CsLa$_{2}$Ag$_{3}$S$_{5}$ in Cmcm
functional: r²SCAN+rVV10
nearest neighbours (Ag–S): 2.55 Å
nearest neighbours (La–S): 2.83 Å
nearest neighbours (Cs–S): 3.51 Å

Ag$_{8}$Si in I4/mmm
functional: r2SCAN meta-GGA
energy of formation: 0.10 eV/atom

GdYRu$_{2}$Si$_{4}$ in Pm
functional: r2SCAN meta-GGA
net moment: 0.90 μB/atom

CaYIrAg in P4mm
functional: r2SCAN meta-GGA
volume: 22.1 Å³/atom

ordered LaSb$_{0.5}$P$_{0.5}$ in P4/mmm
functional: r²SCAN+rVV10
sunlight absorbed by an opaque piece: 64 %
daylight through a 10 nm film: 45 %
width of hyperbolic range: 0.00 eV
mean interband ε2 from 800 to 2500 nm: 10

Ag$_{4}$BiP$_{10}$ in R3m
functional: r2SCAN meta-GGA
nearest neighbours (P–P): 2.18 Å
nearest neighbours (Ag–P): 2.48 Å
nearest neighbours (Bi–P): 2.81 Å

Ba$_{4}$SrU$_{3}$O$_{12}$ in C2
functional: r²SCAN+U
mean Bader charge (Ba): 1.59 e
mean Bader charge (Sr): 1.59 e
mean Bader charge (U): 2.67 e
mean Bader charge (O): -1.33 e

Na$_{2}$B$_{2}$Se$_{7}$ in C2/c
functional: r2SCAN meta-GGA
field gradient Vzz (Na): -0.32 ×10²¹ V/m²
field gradient's asymmetry (Na): 0.27
quadrupole coupling size (Na): 0.796 MHz
highest NQR line (Na): 0.403 MHz
field gradient Vzz (B): 0.168 ×10²¹ V/m²
field gradient's asymmetry (B): 0.37

cubic perovskite potassium vanadium trifluoride
functional: r²SCAN+U shifted to the HSE06 gap
onset of direct absorption at 10 per μm: 5.83 eV
direct absorption at 589 nm: 0.00 per μm
efficiency of an ideal solar cell 0.5 μm thick by direct absorption: 0.0 %

La2O2(SeO4) in C2/c
functional: r²SCAN shifted to the HSE06 gap
onset of direct absorption at 1 per μm: 5.43 eV
calculated onset above band gap: 0.20 eV
onset of direct absorption at 10 per μm: 5.83 eV
direct absorption at 589 nm: 0.00 per μm
efficiency of an ideal solar cell 0.5 μm thick by direct absorption: 0.0 %

Ca$_{3}$Cr$_{2}$(SeO$_{3}$)$_{6}$ in R$\bar{3}$c
functional: r²SCAN+U shifted to the HSE06 gap
onset of direct absorption at 1 per μm: 4.57 eV
calculated onset above band gap: 0.07 eV
onset of direct absorption at 10 per μm: 5.78 eV
direct absorption at 589 nm: 0.00 per μm
efficiency of an ideal solar cell 0.5 μm thick by direct absorption: 0.0 %

Hf2TiAgC in P4/mmm
functional: r2SCAN meta-GGA
permittivity at 633 nm (ε1): 8.3
permittivity at 633 nm (ε2): 17

C$_{10}$H$_{12}$Ag$_{2}$N$_{2}$O$_{6}$S$_{8}$ in P2$_{1}$/c
functional: r²SCAN+rVV10
electron mass (along c): 1.0 m_e
electron mass (along b): 22 m_e

YRhCu$_{4}$ in F$\bar{4}$3m
functional: r2SCAN meta-GGA
field gradient Vzz (Y): 0.00 ×10²¹ V/m²
field gradient Vzz (Rh): 0.00 ×10²¹ V/m²
field gradient Vzz (Cu): -1.61 ×10²¹ V/m²
field gradient's asymmetry (Cu): 0.00
quadrupole coupling size (Cu): 8.55 MHz
highest NQR line (Cu): 4.27 MHz

UPuRuPd in F$\bar{4}$3m
functional: r2SCAN meta-GGA
sizes of spin moments (with spin-orbit coupling, Pu): 4.10 μB

MnTaO$_{4}$ in C2/m
functional: r²SCAN+U
sizes of spin moments (with spin-orbit coupling, Mn): 3.25 μB

VO$_{3}$ in C2/m
functional: r²SCAN+rVV10
mean electron mass: 4.70 m_e

CaPd2Bi in Pmmn
functional: r2SCAN meta-GGA
interband ε2 (0.5 eV): 30
interband ε2 (0.75 eV): 18
interband ε2 (1 eV): 16
interband ε2 (1.25 eV): 15
interband ε2 (1.5 eV): 16
interband ε2 (2 eV): 17

TlAsO$_{2}$ in Cc
functional: r²SCAN+rVV10
volume: 18.3 Å³/atom

Sc$_{3}$Mg$_{3}$Pd$_{2}$Pt in P$\bar{6}$2m
functional: r2SCAN meta-GGA
bulk modulus: 91 GPa

La$_{7}$Co$_{2}$Zn$_{2}$ in Cmmm
functional: r2SCAN meta-GGA
quadrupole coupling size (Zn): 6.79 MHz
highest NQR line (Zn): 2.04 MHz

Mg5AgZn2 in I4/mcm
functional: r2SCAN meta-GGA
unscreened plasma energy of free electrons: 5.31 eV
least unscreened plasma energy over polarisations: 5.22 eV
lowest plasmon: 10.98 eV
plasmonic quality −ε1/ε2 at 633 nm: 2.1
sunlight absorbed by an opaque piece: 14 %
daylight through a 10 nm film: 22 %

V9W4 in R-3m
functional: r2SCAN meta-GGA
nearest neighbours (V–V): 2.29 Å
nearest neighbours (V–W): 2.76 Å

RbMn2Cl5 in Cmcm
functional: r²SCAN+U+rVV10 shifted to the HSE06 gap
refractive index at 589 nm (along a): 1.80
refractive index at 589 nm (along b): 1.79
refractive index at 589 nm (along c): 1.81

LiPaVO$_{5}$ in C2/c
functional: r2SCAN meta-GGA
volume: 15.1 Å³/atom

YPt$_{5}$Sn$_{2}$ in Immm
functional: r2SCAN meta-GGA
mean Bader basin volume (Y): 13.4 Å³
mean Bader basin volume (Pt): 21.0 Å³
mean Bader basin volume (Sn): 17.1 Å³

NaInCl$_{2}$F$_{2}$ in P2/c
functional: r2SCAN meta-GGA
nearest neighbours (In–F): 2.05 Å
nearest neighbours (Na–F): 2.26 Å
nearest neighbours (In–Cl): 2.52 Å

Pd$_{4}$InSi in Pnma
functional: r2SCAN meta-GGA
nearest neighbours (Pd–Si): 2.40 Å
nearest neighbours (Pd–In): 2.64 Å

TiMo$_{5}$ in C2/m
functional: r2SCAN meta-GGA
resistivity times mean free path along worst axis: 9.75 ×10⁻¹⁶ Ω m²

Y$_{6}$AuSe$_{2}$S$_{3}$ in C2/m
functional: r2SCAN meta-GGA
elastic constant (C46): 21.1 GPa

LiAg3Te2 in C2/m
functional: r2SCAN meta-GGA
nearest neighbours (Ag–Te): 2.75 Å
nearest neighbours (Li–Te): 2.91 Å

C36 TaCo$_{2}$ in P6$_{3}$/mmc
functional: r2SCAN meta-GGA
mean Bader charge (Ta): 0.90 e
mean Bader charge (Co): -0.45 e